r2SCAN+rVV10 gives C12H14CoN4O6 (space group P-1) an E above hull of 177 meV per atom, a cohesive energy E_c of 4.91 eV atom⁻¹ and a ρ of 1.81 g/cm3. r2SCAN gives Sc3Hf3FeTe2 (space group Amm2) an average net Bader charge per Sc atom of 1.34 e, an average net Bader charge per Hf atom of 0.59 e, an average net Bader charge per Fe atom of -2.32 e and an average net Bader charge per Te atom of -1.73 e. r2SCAN + SOC predicts that C4H9N3O6 (space group P1) has a hole-band spin splitting of 0.00 meV and a CB spin splitting of 0.00 meV. r2SCAN gives LiPuHfS4 (space group Imma) an absolute value of the nuclear quadrupole coupling constant of hafnium of 668 MHz and a highest zero-field quadrupole resonance frequency of the Hf nuclei of 142 MHz. r2SCAN gives AgSb5O13 (space group Cmcm) a mean Bader atomic volume of silver of 21.8 Å3, a mean Bader atomic volume of antimony of 9.0 Å3 and a mean Bader atomic volume of oxygen of 13.6 Å3. r2SCAN predicts that Zr2NbC2 (space group C2/m) has an interband contribution to ε_2 at 0.5 eV of 49, an interband contribution to ε_2 at 0.75 eV of 36, an interband contribution to ε_2 at 1 eV of 31, an interband contribution to ε_2 at 1.25 eV of 23, an interband contribution to ε_2 at 1.5 eV of 18 and an interband contribution to ε_2 at 2 eV of 13. HSE06 gives Cs3OsF7 (space group P4/mbm) a calculated E_gap of 2.25 eV. r2SCAN shifted to the HSE06 gap gives Gd2Cu2O2TeSe (space group P4mm) a calculated absorption onset relative to the band gap of 0.25 eV, a photon energy at which the direct absorption coefficient reaches 10 μm⁻¹ of 3.06 eV, an α_dir(589 nm) of 0.41 per μm and a limiting efficiency of a 0.5-micrometre-thick solar cell based on the direct absorption spectrum of 17.3 %.